First-principles data

thallium magnesium chloride [Cmcm] by r2SCAN+rVV10 => volume 24.0 Å³ per atom
SrAlGeCl [P3m1] by DFT-HSE06 => calculated min. direct gap 1.94 eV, mass per unit volume 3.46 g cm⁻³, ΔE vs. competing phases 209 meV atom⁻¹